compound; space group; system; theory; remark; result
MnAs2F12; P-1, #2; -; rVV10; -; net magnetic moment μ 0.33 μ_B/atom
delta′-dititanium nitride; -; substitutional vanadium on the Ti site, 12.5% V; GGA-PBEsol; -; DOS near EF (about ±0.4 eV) 0.522 states/eV per atom
CuAl2Se4; I-42m, #121; (101) facet, 14.3 Å film; SOGGA; -; DOS near EF (about ±0.2 eV) 0.606 states/eV per atom
NbPdSi; Pnma, #62; substitutional Pt on the Pd site, 1 in 8; r²SCAN; -; DOS near EF (about ±0.4 eV) 0.524 states/eV per atom
Ta2WV3C6; C2/m, #12; -; r²SCAN; -; "a-axis lattice constant 15.80 Å; b-axis lattice constant 3.049 Å; c 5.239 Å"
Sc2ZnO4; R3m, #160; neutral antisite Zn on the Sc sublattice (4-fold site), 28-atom cell, from the pure elements; GGA-PBEsol; -; E_form 6.61 eV
Mg5GaSn; P4/mmm; In substituting for Ga, 1 in 8; SG4; -; substitutional energy 0.40 eV
Mn2Ga2Se5; P-3m1, #164; two-dimensional (2D) nanosheet, 2 layers; r2SCAN+rVV10; not the ground state; cleavage energy Ecl 0.27 J m⁻²
Pd2Ag2Al; I4/mmm, #139; (110) facet, 6.1 Å film; r²SCAN; -; work function Φ 4.40 eV
Y2TeSe; P4mm; Cl substituting for Te, 1 in 8; GGA-PBEsol; -; DOS near EF (about ±0.4 eV) 0.503 states/eV per atom
NaLi2Sb; Fm-3m, #225; (110) facet, 21.5 Å film; GGA-PBEsol; -; electron affinity χ 2.93 eV
Sc2Au3Ag; -; (110) film, about 12 Å thick, with Cu for the outermost Ag; HSE; -; work function Φ 4.15 eV
UPtSn; P-62m, #189; -; mBEEF; doubtful: it includes the strain energy of another functional's geometry; ΔEf -0.52 eV per atom
In2GaPAs2; Pm; neutral P-on-As antisite (site 1 of 4), 24-atom cell, from the pure elements; GGA-PBEsol; -; E_form -0.08 eV
Sc2ZrGa2; P4/mbm, #127; -; MS1; -; DOS near EF (about ±0.4 eV) 1.069 states/eV per atom
chalcopyrite copper aluminium disulphide; -; substitutional Pd on the Al site, 1 in 8; r2SCAN+rVV10; doubtful; substitutional energy 3.48 eV